{"formula": "tetragonal Al2PAs", "sg": "P-4m2", "case": "ε_[110] = +2%, uniaxial", "xc": "MACE-MPA-0 (machine-learned potential)", "energy relative to the unstrained cell [meV/atom]": 1.954, "uniaxial stress, positive in tension [GPa]": 1.456}
{"formula": "tetragonal TiSn2Ba3O9", "sg": "P4/mmm", "case": "under biaxial strain of +1.6% in the (100) plane, other dimensions fixed", "xc": "PET-MAD-S 1.6+D3(BJ) (machine-learned potential)", "energy relative to the unstrained cell [meV/atom]": 8.253, "mean in-plane stress, positive in tension [GPa]": 5.809}
{"formula": "rhombohedral GaCuPCl", "sg": "R3m", "case": "ε_[0001] = +3%, uniaxial", "xc": "PET-MAD-S 1.6 (machine-learned potential)", "energy relative to the unstrained cell [meV/atom]": 5.621, "uniaxial stress, positive in tension [GPa]": 3.019}
{"formula": "trigonal W3CsCl9", "sg": "P-3", "case": "-1.6% isotropic strain within the (0001) plane", "xc": "r²SCAN", "energy relative to the unstrained cell [meV/atom]": 1.889, "mean in-plane stress, positive in tension [GPa]": 0.237}
{"formula": "tetragonal Al6WTi", "sg": "P4/mmm", "case": "-2.4% isotropic strain within the (001) plane", "xc": "PET-OMAD-S (machine-learned potential)", "energy relative to the unstrained cell [meV/atom]": 17.65, "mean in-plane stress, positive in tension [GPa]": -7.915}
{"formula": "tetragonal HgCdBr4", "sg": "P-4m2", "case": "+1.5% isotropic strain within the (001) plane", "xc": "DFT-LDA", "energy relative to the unstrained cell [meV/atom]": 0.672, "mean in-plane stress, positive in tension [GPa]": 0.237}
{"formula": "RuO2", "sg": "P42/mnm", "case": "-1.2% biaxial strain in the (001) plane", "xc": "GFN1-xTB (tight binding)", "energy relative to the unstrained cell [meV/atom]": 2.204, "mean in-plane stress, positive in tension [GPa]": -3.713}
{"formula": "trigonal GaIn2P2Sb", "sg": "P3m1", "case": "+1.5% [0001]/[11-20] shear strain", "xc": "GGA-PBEsol", "energy relative to the unstrained cell [meV/atom]": 0.472, "shear stress [GPa]": 0.381}
{"formula": "GeSi2N4", "sg": "P21/m", "case": "-2% biaxial strain in the (001) plane", "xc": "GGA-PBEsol", "remark": "doubtful", "energy relative to the unstrained cell [meV/atom]": 12.52}
{"formula": "monoclinic ZnCd2MgTe4", "sg": "Cm", "case": "ε_[001] = -1%, uniaxial", "xc": "MACE-MPA-0+D3(BJ) (machine-learned potential)", "energy relative to the unstrained cell [meV/atom]": 0.379, "uniaxial stress, positive in tension [GPa]": -0.367}
{"formula": "In2SeS", "sg": "R3m", "case": "+2.25% biaxial strain in the (0001) plane, other dimensions held", "xc": "PBE+D3(BJ)", "energy relative to the unstrained cell [meV/atom]": 7.432, "mean in-plane stress, positive in tension [GPa]": 1.854}
{"formula": "hexagonal LiO", "sg": "P63/mmc", "case": "+0.8% uniaxial strain along [11-20]", "xc": "PET-OMat-S (machine-learned potential)", "energy relative to the unstrained cell [meV/atom]": 0.205, "uniaxial stress, positive in tension [GPa]": 1.062}
{"formula": "trigonal AlBN2", "sg": "P3m1", "case": "-2.4% isotropic strain within the (0001) plane", "xc": "SCAN", "energy relative to the unstrained cell [meV/atom]": 18.95, "mean in-plane stress, positive in tension [GPa]": -15.66}
{"formula": "GeBiSbTe4", "case": "sheet, +2% biaxial strain in its plane", "xc": "GGA-PBE", "energy relative to the unstrained cell [meV/atom]": 5.644, "mean in-plane stress, positive in tension [N/m]": 1.889}
{"formula": "alpha-quartz GeO2", "sg": "P3221", "case": "+2.4% biaxial strain in the (0001) plane, other dimensions held", "xc": "GGA-PBE", "energy relative to the unstrained cell [meV/atom]": 3.195, "mean in-plane stress, positive in tension [GPa]": 1.766}
{"formula": "rhombohedral AlBiO3", "sg": "R3m", "case": "-1.2% isotropic strain within the (0001) plane", "xc": "DFT-LDA", "energy relative to the unstrained cell [meV/atom]": 4.336, "mean in-plane stress, positive in tension [GPa]": -5.563}